Calculated properties

formula  symmetry  method  result
K$_3$NbO$_4$  I$\bar{4}$2m  r2SCAN meta-GGA  ΔE$_f$ -2.35 eV per atom
BaGdThAs3  P3m1  r2SCAN+rVV10  total magnetic moment per atom 0.00 μB per atom
KLiTl$_2$O$_4$  I$\bar{4}$2m  r2SCAN meta-GGA  density ρ 6.54 g cm⁻³
Cd$_5$S$_4$Cl$_2$  Cm  r2SCAN+rVV10  total magnetic moment per atom 0.00 μB per atom
MgFe$_2$TeCl$_4$  C2  r2SCAN+U+rVV10  largest site-resolved magnetic moment 3.45 Bohr magnetons; magnetization 0.00 T; magnetic energy difference ΔE = E$_{other}$ − E$_{FM}$ (lowest-energy other order) -110 meV per magnetic atom
Ba$_2$Pt  R$\bar{3}$m  DFT (PBE)  ΔE$_f$ -0.67 eV per atom
MoRhGe  P$\bar{6}$2m  r2SCAN meta-GGA  largest site-resolved magnetic moment 0.96 Bohr magnetons; magnetization 0.09 T; spin polarization ratio at the Fermi energy (absolute value) 28 %; magnetic energy difference ΔE = E$_{other}$ − E$_{FM}$ (lowest-energy other order) -27.8 meV per magnetic atom
La3C14  C2/m  r2SCAN meta-GGA  ΔE$_f$ -0.19 eV per atom